First-principles data

formula & symmetry & case & theory & result \\
\hline
GeCr2VSe6 & R3 & - & PBEsol+DMFT & largest local d moment surviving at long times in the paramagnet 3.278 μB; maximum instantaneous local moment of a d shell 3.500 μB \\
SnV & - & film with its surfaces parallel to the (10$\bar{1}$1) planes, ~8 Å thick, outermost Sn replaced by Ge & PBEsol+DMFT & largest local d moment surviving at long times in the paramagnet 0.731 μB; maximum instantaneous local moment of a d shell 2.118 μB; quasiparticle mass renormalization 1.539 \\
LiVSe2 & R3m & (11-20) surface, 6.7 Å film & PBEsol+DMFT & largest local d moment surviving at long times in the paramagnet 0.233 μB; maximum instantaneous local moment of a d shell 1.787 μB \\
FTi & R$\bar{3}$m & 2D sheet, 2L & PBEsol+DMFT & largest local d moment surviving at long times in the paramagnet 0.089 μB; maximum instantaneous local moment of a d shell 1.553 μB; quasiparticle mass renormalization 1.248 \\
FeO$_{5}$Ti$_{2}$ & P$\bar{1}$ & $\mathrm{V_{Ti}}^{0}$, cell size N$_{atoms}$ = 32 & PBEsol+DMFT & largest local d moment surviving at long times in the paramagnet 4.688 μB; maximum instantaneous local moment of a d shell 4.719 μB \\
Co$_{2}$FeNi$_{5}$ & Cmmm & - & PBEsol+DMFT & largest local d moment surviving at long times in the paramagnet 2.355 μB; maximum instantaneous local moment of a d shell 2.661 μB \\
AgAl$_{2}$Ni & Fm$\bar{3}$m & - & PBEsol+DMFT & largest local d moment surviving at long times in the paramagnet 0.013 μB; maximum instantaneous local moment of a d shell 0.921 μB; quasiparticle mass renormalization 1.076 \\
Ti2AlO & P63/mmc & neutral Ti-on-Al antisite, 32-atom cell & PBEsol+DMFT & largest local d moment surviving at long times in the paramagnet 0.165 μB; maximum instantaneous local moment of a d shell 1.647 μB \\
LaCoC2 & Amm2 & - & PBEsol+DMFT & largest local d moment surviving at long times in the paramagnet 0.160 μB; maximum instantaneous local moment of a d shell 1.448 μB \\
Al$_{4}$Co$_{2}$Pt & C2/m & - & PBEsol+DMFT & largest local d moment surviving at long times in the paramagnet 0.098 μB; maximum instantaneous local moment of a d shell 1.312 μB; quasiparticle mass renormalization 1.235 \\
Ca$_{2}$MnPd$_{9}$ & P4/mmm & $\mathrm{V_{Pd}}^{0}$ (site 4 of 4), cell size N$_{atoms}$ = 24 & PBEsol+DMFT & largest local d moment surviving at long times in the paramagnet 4.082 μB; maximum instantaneous local moment of a d shell 4.152 μB \\
Ir$_{3}$V (311) surface & Pm$\bar{3}$m & 3.4 Å slab & PBEsol+DMFT & largest local d moment surviving at long times in the paramagnet 0.392 μB; maximum instantaneous local moment of a d shell 1.911 μB; quasiparticle mass renormalization 1.131 \\
CoNi3Cu2 & P-3m1 & - & PBEsol+DMFT & largest local d moment surviving at long times in the paramagnet 1.328 μB; maximum instantaneous local moment of a d shell 1.744 μB; quasiparticle mass renormalization 3.088 \\
Fe$_{8}$Zn (100) surface & I4/mmm & 8.4 Å slab & PBEsol+DMFT & largest local d moment surviving at long times in the paramagnet 2.674 μB; maximum instantaneous local moment of a d shell 2.850 μB \\
Fe$_{2}$NiPt (11$\bar{2}$0) surface & R$\bar{3}$m & 3.9 Å slab & PBEsol+DMFT & largest local d moment surviving at long times in the paramagnet 2.788 μB; maximum instantaneous local moment of a d shell 2.933 μB \\
MoGaO4 & I41md & (110) surface, 4.6 Å film & PBEsol+DMFT & largest local d moment surviving at long times in the paramagnet 0.773 μB; maximum instantaneous local moment of a d shell 1.651 μB \\
LaFeIrSi2 & I-4m2 & (100) surface, 6.1 Å film & PBEsol+DMFT & largest local d moment surviving at long times in the paramagnet 1.930 μB; maximum instantaneous local moment of a d shell 2.326 μB; quasiparticle mass renormalization 3.806 \\
Co$_{2}$CuF$_{8}$Sr (010) surface & Cmmm & 3.6 Å slab & PBEsol+DMFT & largest local d moment surviving at long times in the paramagnet 2.933 μB; maximum instantaneous local moment of a d shell 2.944 μB \\
NiPS & P2$_{1}$/c & - & PBEsol+DMFT & largest local d moment surviving at long times in the paramagnet 0.146 μB; maximum instantaneous local moment of a d shell 1.062 μB; quasiparticle mass renormalization 1.245 \\
Al$_{4}$Fe$_{7}$Ge$_{6}$ & Im$\bar{3}$m & $\mathrm{Si_{Al}}$, 1 out of 8 & PBEsol+DMFT & largest local d moment surviving at long times in the paramagnet 1.100 μB; maximum instantaneous local moment of a d shell 1.927 μB \\
MnN & I4/mmm & Ga substituting for Mn, 1 in 16 & PBEsol+DMFT & largest local d moment surviving at long times in the paramagnet 3.406 μB; maximum instantaneous local moment of a d shell 3.635 μB \\
Fe$_{2}$MnSi & Fm$\bar{3}$m & - & PBEsol+DMFT & largest local d moment surviving at long times in the paramagnet 2.698 μB; maximum instantaneous local moment of a d shell 3.037 μB \\
Co$_{5}$Cu$_{3}$Ni$_{6}$Ru & P31m & - & PBEsol+DMFT & largest local d moment surviving at long times in the paramagnet 0.708 μB; maximum instantaneous local moment of a d shell 1.603 μB; quasiparticle mass renormalization 1.951 \\
LiO$_{8}$V$_{3}$ & P2$_{1}$/m & - & PBEsol+DMFT & largest local d moment surviving at long times in the paramagnet 0.043 μB; maximum instantaneous local moment of a d shell 1.468 μB \\
Fe$_{4}$Pd$_{5}$ & I4/mmm & - & PBEsol+DMFT & largest local d moment surviving at long times in the paramagnet 2.661 μB; maximum instantaneous local moment of a d shell 2.855 μB \\
B2 AlRu & - & $\mathrm{Sb_{Al}}$, doped with 12.5% antimony & PBEsol+DMFT & largest local d moment surviving at long times in the paramagnet 0.078 μB; maximum instantaneous local moment of a d shell 1.394 μB \\
Mo$_{3}$Se$_{7}$TaTe & P3m1 & $\mathrm{V_{Mo}}^{0}$ (site 3 of 3), cell size N$_{atoms}$ = 36 & PBEsol+DMFT & largest local d moment surviving at long times in the paramagnet 0.241 μB; maximum instantaneous local moment of a d shell 1.786 μB \\
Mg$_{3}$Rh$_{4}$V & P4/mmm & $\mathrm{Vac_{V}}^{0}$, cell size N$_{atoms}$ = 32 & PBEsol+DMFT & largest local d moment surviving at long times in the paramagnet 0.219 μB; maximum instantaneous local moment of a d shell 1.839 μB \\
Cs$_{4}$F$_{12}$Fe$_{2}$KLi & R$\bar{3}$m & - & PBEsol+DMFT & largest local d moment surviving at long times in the paramagnet 4.802 μB; maximum instantaneous local moment of a d shell 4.820 μB \\
AlB$_{6}$Hf$_{2}$ & - & film with its surfaces parallel to the (10$\bar{1}$0) planes, approximately 9 Å in thickness, {11-20}-oriented in the parent hexagonal frame, niobium in place of the outermost hafnium & PBEsol+DMFT & largest local d moment surviving at long times in the paramagnet 0.094 μB; maximum instantaneous local moment of a d shell 1.707 μB; quasiparticle mass renormalization 1.042 \\
Co$_{8}$Cu (001) surface & I4/mmm & 3.5 Å slab & PBEsol+DMFT & largest local d moment surviving at long times in the paramagnet 1.496 μB; maximum instantaneous local moment of a d shell 1.825 μB; quasiparticle mass renormalization 5.878 \\
cubic perovskite BaRuO3 & Pm-3m & - & PBEsol+DMFT & largest local d moment surviving at long times in the paramagnet 1.091 μB; maximum instantaneous local moment of a d shell 1.796 μB; quasiparticle mass renormalization 2.275 \\